DFT results

According to DFT-r2SCAN, amorphous InGaZnO4 of low density (4.75 g/cm³) (remark: a learned potential made the glass) has a mean coordination number (CN) of O of 3.27.